DFT results

Au2Ag2SnBi (space group I4mm, No. 107) was studied in DFT-PBEsol, where its elastic constant C33 equals 128.4 GPa, its elastic constant C44 equals 29.99 GPa, its Poisson's ratio (Hill average) equals 0.377, its longitudinal speed of sound in a polycrystal equals 3.258 km/s, its transverse speed of sound in a polycrystal equals 1.446 km/s and its elastic Debye temperature equals 177.1 K.

Within DFT-HSE06, SrZn4Ge3 (space group P4/mmm, No. 123) is found to have an elastic constant C33 of 101.1 GPa, an elastic constant C44 of 46.53 GPa and a Poisson's ratio (Hill average) of 0.272.

Within DFT-PBEsol, Cs2PdTeO6 (space group P-3m1, No. 164) is found to have an elastic constant C33 of 232.1 GPa, an elastic constant C44 of 2.78 GPa and a Poisson's ratio (Hill average) of 0.329.

Ba4AsP (space group P4/mmm) was studied in DFT-PBEsol, where its elastic constant C33 equals 56.80 GPa, its elastic constant C44 equals 6.26 GPa, its Poisson's ratio (Hill average) equals 0.349, its longitudinal speed of sound in a polycrystal equals 3.016 km/s, its transverse speed of sound in a polycrystal equals 1.453 km/s and its elastic Debye temperature equals 145.9 K.

Within DFT-PBEsol, Mg3Rh2Cu (space group P4/mmm, No. 123) is found to have an elastic constant C33 of 168.9 GPa, an elastic constant C44 of 64.84 GPa, a Poisson's ratio (Hill average) of 0.290, a longitudinal speed of sound in a polycrystal of 5.263 km/s, a transverse speed of sound in a polycrystal of 2.860 km/s and an elastic Debye temperature of 387.2 K.

RhBiS2 (space group R-3m, No. 166) was studied in DFT-HSE06, where its elastic constant C33 equals 223.9 GPa, its elastic constant C44 equals 8.21 GPa and its Poisson's ratio (Hill average) equals 0.381.

Within DFT-PBEsol, Mg3WRh4 (space group I4/mmm, No. 139) is found to have an elastic constant C33 of 226.9 GPa, an elastic constant C44 of 93.01 GPa, a Poisson's ratio (Hill average) of 0.280, a longitudinal speed of sound in a polycrystal of 5.385 km/s, a transverse speed of sound in a polycrystal of 2.974 km/s and an elastic Debye temperature of 404.1 K.

TaW6 (space group R-3, No. 148) was studied in DFT-PBEsol, where its elastic constant C33 equals 481.5 GPa, its elastic constant C44 equals 154.3 GPa, its Poisson's ratio (Hill average) equals 0.295, its longitudinal speed of sound in a polycrystal equals 5.119 km/s, its transverse speed of sound in a polycrystal equals 2.759 km/s and its elastic Debye temperature equals 364.6 K.

Within rVV10, NbSn2S6 (space group P-31m, No. 162) is found to have an elastic constant C33 of 33.30 GPa, an elastic constant C44 of 9.63 GPa and a Poisson's ratio (Hill average) of 0.271.

BaIr2PdGa4 (space group R-3m, No. 166) was studied in DFT-PBEsol, where its elastic constant C33 equals 116.6 GPa, its elastic constant C44 equals 45.29 GPa, its Poisson's ratio (Hill average) equals 0.287, its longitudinal speed of sound in a polycrystal equals 3.959 km/s, its transverse speed of sound in a polycrystal equals 2.165 km/s and its elastic Debye temperature equals 271.5 K.

Within DFT-PBEsol, Fr2MoOCl5 (space group I4mm, No. 107) is found to have an elastic constant C33 of 18.54 GPa, an elastic constant C44 of 6.93 GPa, a largest spin moment on one atom of 0.443 μB, a Poisson's ratio (Hill average) of 0.280, a longitudinal speed of sound in a polycrystal of 2.013 km/s and a transverse speed of sound in a polycrystal of 1.114 km/s.

Ir5Rh4 (space group I4/mmm) was studied in DFT-PBEsol, where its elastic constant C33 equals 567.6 GPa, its elastic constant C44 equals 251.2 GPa, its Poisson's ratio (Hill average) equals 0.247, its longitudinal speed of sound in a polycrystal equals 5.860 km/s, its transverse speed of sound in a polycrystal equals 3.398 km/s and its elastic Debye temperature equals 468.2 K.

TaV3Ga2C2 (space group P3m1, No. 156) was studied in DFT-PBEsol, where its elastic constant C33 equals 314.6 GPa, its elastic constant C44 equals 150.9 GPa and its Poisson's ratio (Hill average) equals 0.226.

MoNi5 (space group P-62m) was studied in DFT-PBEsol, where its elastic constant C33 equals 426.9 GPa, its elastic constant C44 equals 65.26 GPa, its Poisson's ratio (Hill average) equals 0.344, its longitudinal speed of sound in a polycrystal equals 6.144 km/s, its transverse speed of sound in a polycrystal equals 2.996 km/s and its elastic Debye temperature equals 449.5 K.

Within DFT-PBEsol, SnGeSi4 (space group P3m1, No. 156) is found to have an elastic constant C33 of 161.2 GPa, an elastic constant C44 of 43.02 GPa, a Poisson's ratio (Hill average) of 0.249 and a Vickers hardness (empirical estimate) of 6.803 GPa.

Cs3Rb3Bi2 (space group P3m1, No. 156) was studied in DFT-r2SCAN, where its elastic constant C33 equals 20.10 GPa, its elastic constant C44 equals 3.44 GPa, its Poisson's ratio (Hill average) equals 0.286, its longitudinal speed of sound in a polycrystal equals 1.974 km/s, its transverse speed of sound in a polycrystal equals 1.081 km/s and its elastic Debye temperature equals 94.25 K.

Within DFT-PBEsol, Y5GeTe4 (space group I4/m, No. 87) is found to have an elastic constant C33 of 179.1 GPa, an elastic constant C44 of 21.43 GPa, a Poisson's ratio (Hill average) of 0.279, a longitudinal speed of sound in a polycrystal of 4.281 km/s, a transverse speed of sound in a polycrystal of 2.370 km/s and an elastic Debye temperature of 260.5 K.

Sc4AgCu2Ga (space group R-3m) was studied in DFT-PBEsol, where its elastic constant C33 equals 169.4 GPa, its elastic constant C44 equals 35.76 GPa, its Poisson's ratio (Hill average) equals 0.314, its longitudinal speed of sound in a polycrystal equals 5.095 km/s, its transverse speed of sound in a polycrystal equals 2.652 km/s and its elastic Debye temperature equals 338.9 K.

Within DFT-PBEsol, Sc4AsSe4 (space group I4/m) is found to have an elastic constant C33 of 174.3 GPa, an elastic constant C44 of 33.99 GPa, a Poisson's ratio (Hill average) of 0.225, a longitudinal speed of sound in a polycrystal of 5.149 km/s, a transverse speed of sound in a polycrystal of 3.068 km/s and an elastic Debye temperature of 363.3 K.

ScV2B6 (space group P6/mmm, No. 191) was studied in DFT-PBEsol, where its elastic constant C33 equals 439.1 GPa, its elastic constant C44 equals 247.7 GPa, its Poisson's ratio (Hill average) equals 0.140, its longitudinal speed of sound in a polycrystal equals 11.19 km/s, its transverse speed of sound in a polycrystal equals 7.237 km/s and its elastic Debye temperature equals 1170 K.

IrRhNi2Al4 (space group P4/mmm, No. 123) was studied in DFT-PBEsol, where its elastic constant C33 equals 243.1 GPa, its elastic constant C44 equals 128.0 GPa, its Poisson's ratio (Hill average) equals 0.306, its longitudinal speed of sound in a polycrystal equals 6.070 km/s, its transverse speed of sound in a polycrystal equals 3.210 km/s and its elastic Debye temperature equals 460.0 K.

Ti2Co2Pd (space group P4/mbm, No. 127) was studied in DFT-PBEsol, where its elastic constant C33 equals 268.5 GPa, its elastic constant C44 equals 71.55 GPa, its Poisson's ratio (Hill average) equals 0.349, its longitudinal speed of sound in a polycrystal equals 5.867 km/s, its transverse speed of sound in a polycrystal equals 2.827 km/s and its elastic Debye temperature equals 401.9 K.

Within DFT-r2SCAN, CsLiCdTe2 (space group I-4m2, No. 119) is found to have an elastic constant C33 of 29.27 GPa, an elastic constant C44 of 10.62 GPa, a Poisson's ratio (Hill average) of 0.247, a longitudinal speed of sound in a polycrystal of 2.696 km/s, a transverse speed of sound in a polycrystal of 1.563 km/s and an elastic Debye temperature of 158.7 K.

Within DFT-PBEsol, NbGa (space group I4_1/amd, No. 141) is found to have an elastic constant C33 of 310.7 GPa, an elastic constant C44 of 58.63 GPa, a Poisson's ratio (Hill average) of 0.293, a longitudinal speed of sound in a polycrystal of 5.799 km/s, a transverse speed of sound in a polycrystal of 3.137 km/s and an elastic Debye temperature of 411.8 K.